| Formula | Symmetry | Case | Method | Result | observed |
|---|---|---|---|---|---|
| PbCuO2 | Imma, orthorhombic | transition: Néel | r2SCAN linear response, mean field | mean-field Néel temperature T_N from linear-response theory 206 K | - |
| CsVF3 | P63/mmc, hexagonal | transition: Néel | r2SCAN linear response, mean field | mean-field Néel temperature T_N from linear-response theory 575 K | - |
| Cs3Fe2Te4F | Imm2, orthorhombic | - | r2SCAN linear response, mean field | mean-field Néel temperature T_N from linear-response theory 1039 K | - |
| CsFeO2 | I-42d, tetragonal | - | r2SCAN linear response | mean-field Néel temperature T_N from linear-response theory 1626 K | - |
| CsFeZnP2 | P21/c, monoclinic | transition: Néel | r2SCAN linear response, mean field | mean-field Néel temperature T_N from linear-response theory 1672 K | - |
| K2CoFe2O6 | C222, orthorhombic | - | r2SCAN linear response, mean field | mean-field Néel temperature T_N from linear-response theory 2012 K | - |
| AcMoO3 | R-3c, rhombohedral | - | r2SCAN linear response, mean field | mean-field Néel temperature T_N from linear-response theory 941 K | - |
| Rb2CoPdF6 | P4/mmm, tetragonal | transition: Néel | PBE+U linear response, mean field | mean-field Néel temperature T_N from linear-response theory 526 K | - |
| NiFeO(PO4) | Pnma | transition: Néel | r2SCAN+U linear response | mean-field Néel temperature T_N from linear-response theory 342 K; Curie-Weiss temperature from linear response -328 K | - |
| K2RuSbO6 | R-3, rhombohedral | transition: Néel | r2SCAN linear response | mean-field Néel temperature T_N from linear-response theory 1024 K; Curie-Weiss temperature from linear response -1013 K; magnon bandwidth from linear-response theory 229 meV; spin-wave speed c from linear-response exchange parameters 82.6 km/s | - |
| AgRuF7 | Imma, orthorhombic | transition: Néel | PBE+U linear response, mean field | mean-field Néel temperature T_N from linear-response theory 200 K | - |
| RbFeZnP2 | I-4m2, tetragonal | - | r2SCAN linear response, mean field | mean-field Néel temperature T_N from linear-response theory 1432 K | - |
| GdReO4Br2 | I-4m2, tetragonal | transition: Néel | the spins' linear response (PBE+U, then mean field) | mean-field Néel temperature T_N from linear-response theory 3.0 K; Curie-Weiss temperature from linear response -3 K | - |
| KMn4AsS3 | Amm2, orthorhombic | transition: Néel | r2SCAN linear response, mean field | mean-field Néel temperature T_N from linear-response theory 1449 K | - |
| Ca3AgRuO6 | R-3c, rhombohedral | transition: Néel | r2SCAN linear response | mean-field Néel temperature T_N from linear-response theory 81 K; Curie-Weiss temperature from linear response -79 K; magnon bandwidth from linear-response theory 14 meV; spin-wave speed c from linear-response exchange parameters 7.7 km/s | - |
| FeO (iron(II) oxide) | P42/mmc, tetragonal | transition: Néel | r2SCAN+U linear response | mean-field Néel temperature T_N from linear-response theory 239 K; Curie-Weiss temperature from linear response -365 K | FeO (fcc Fe sublattice, Fm-3m): Curie-Weiss temperature = -570 K |